First-principles data

DFT (r2SCAN) predicts that Y<sub>12</sub>Hf<sub>15</sub>N<sub>28</sub> (R-3m, no. 166) has a V/N of 12.8 Å³/atom.